Computed values

According to r2SCAN + a Boltzmann size-effect model, CaCu2Si2 [I4/mmm] ((111) top surface, current in that plane and perpendicular to [1-10], single crystal with fully diffuse surfaces) (remark: not checked against measurements; its bulk resistivity comes from a calculation that missed its lab check) has a 295 K resistivity of a square nanowire, 5 nm × 5 nm cross-section of 25.3 μΩ cm, a 295 K resistivity of a square nanowire, 10 nm × 10 nm cross-section of 16.1 μΩ cm and a 295 K resistivity of a square nanowire, 20 nm × 20 nm cross-section of 11.5 μΩ cm. At the r2SCAN ΔSCF on r2SCAN+rVV10 geometries level, a surface Zr atom (bonded to 6 O, and to S of the adsorbate; 1.6 Å below the adsorbate-free surface's top heavy atom) beside intact adsorbed EtSH on hydroxylated monoclinic ZrO2(-111) surface (4.5 bridging OH/nm²) (coverage 0.75 per nm²) (remark: its lab check passed, but had no case like this; its calibration, in a metal, may not carry over; at best metastable, as a reacted form is lower; less sure for a transition metal in a compound) shows a Zr 3d5/2 core-electron binding energy (CEBE) from the adsorbate-free substrate's vacuum level on a scale anchored to one measured line of 185.84 eV. According to harmonic transition-state theory on rev-vdW-DF2, the decomposition of surface-bound H2 to 2 surface-bound hydrogen atoms on the Ni(111) facet (remark: this method missed its lab check on barriers; it probably has a faster way to split) has a 200 °C forward rate constant, log10(k/s⁻¹) of 13.0, a 300 °C forward rate constant, log10(k/s⁻¹) of 13.1, a 400 °C forward rate constant, log10(k/s⁻¹) of 13.1, a log10 k_b (s⁻¹ per site, unit coverages) at 300 °C of 6.9 and a log10 γ at 300 °C, γ = reaction probability per gas-surface collision of -0.1. At the ωB97M-V//r2SCAN+rVV10 level, acetic acid adsorbed on 4H-SiC(0001), with one OH on each top Si atom (coverage 1.02 per nm², intact) (remark: not checked against measurements; an idealized termination) shows an E_ad (negative values indicate attraction to the surface) of -0.61 eV. According to optB88-vdW//r2SCAN+rVV10, the reaction [C6H6N]* + MoO2Cl2 → Cl* + [C6H6N]MoO2Cl at a full inhibitor layer of aniline (bound by aniline → C6H6N* + ½ H2; 4.5 per nm²) on pristine TiN(100) (1.78 nm² cell) (remark: not checked against measurements; from a constrained structure, not a true saddle; the top may be a constrained point on the way into the layer) has an E_TS relative to the separated reactants of 1.09 eV. According to r2SCAN, an O atom (neighbours Ga at 1.97 Å (which has 4 O), Ga at 1.99 Å (4 O), Zn at 2.11 Å (4 O), In at 2.30 Å (6 O); 2.21 Å from the defect) at an O vacancy (charge +2; the missing O was bonded to 1 In, 1 Ga and 1 Zn; nearest metals Ga at 2.1 Å, Zn at 2.1 Å, In at 2.3 Å, In at 3.7 Å and In at 3.8 Å) in amorphous phase of In-Ga-Zn-O with 2:1:1 cation stoichiometry (remark: not checked against measurements; a learned potential made the glass; without the cell's charged background, about 0.2 eV higher per unit of positive charge; with the core hole its sign may differ) has a ΔE_B(O 1s, initial state) with respect to the pristine-film O average of 1.23 eV and an initial-state ΔBE(O 1s) vs. the same atom without the defect of 1.51 eV. At the RPBE//r2SCAN+rVV10 level, the reaction F(g) → F(surface) on O-precovered Mo(110) (θ_O = 0.5 ML, 2×1, threefold hollows) after F adsorption to a coverage of 14.3 nm⁻² (1.12 nm² cell) (remark: r2SCAN+rVV10 missed its lab check; a rebuilt layer, which a real surface needn't reach) shows an avg. reaction energy, zero to current coverage of -3.93 eV. According to HSE06+rVV10 on r2SCAN+rVV10 geometries, Fe adatom on free-standing single-layer 1H-MoS2 with a 21.8° tilt boundary of 5- and 7-fold rings containing Mo-Mo bonds (remark: the same calculation in r2SCAN+rVV10 missed its lab check) has an E_sheet + E_free atom − E_sheet+atom at the most stable site of 4.05 eV, an E_TS − E_free atom for penetration through the sheet of -3.14 eV, an energy of the lowest-energy site referenced to the adatom on the pristine sheet of -3.02 eV and an energy difference between the penetration transition state and an adatom on the pristine sheet, positive if the transition state is higher of -2.11 eV. At the PBEsol on HSE06 geometries level, the Sn-O pair (Sn_Si–O_i) in alpha-quartz SiO2 (charge +1, spin 1/2, about C1 symmetry, nucleus: Si with 4 O at 1.59 to 1.62 Å, 5.17 Å from the atom with the most spin) shows a Voronoi atomic spin population ρ of 0.000 electrons. At the PBEsol level, orthorhombic IrGe [Pnma] (r2SCAN structure, axes b < a < c) shows a ballistic conductance per unit area across the (001) plane of 0.659 ×10¹⁵ S/m², a ballistic conductance per unit area across the (100) plane of 0.504 ×10¹⁵ S/m², a ballistic conductance per unit area across the (010) plane of 0.813 ×10¹⁵ S/m², a ballistic conductance per unit area across the (110) plane of 0.761 ×10¹⁵ S/m², a ballistic conductance per unit area across the (101) plane of 0.542 ×10¹⁵ S/m² and a ballistic conductance per unit area across the (011) plane of 0.810 ×10¹⁵ S/m². At the r2SCAN level, dissolved Al in Nb4N3 [I4/mmm] (rich limits set by the pure elements or spontaneous vacancies, ignoring other compounds) (remark: not checked against measurements) shows an activation energy for interstitial diffusion at equilibrium under Nb-rich conditions, referenced to the most stable site of 7.37 eV and an activation energy for interstitial diffusion at equilibrium under N-rich conditions, referenced to the most stable site of 9.00 eV. At the HSE06 level, interstitial Si in zinc-blende BP [F-43m] (neutral) (remark: from a small supercell, whose images affect the defect strongly) shows a Si self-force constant along the softest principal axis of 8.7 eV/Å², an on-site IFC of Si (intermediate axis) of 15.5 eV/Å² and a largest eigenvalue of the on-site force-constant matrix of Si of 32.9 eV/Å².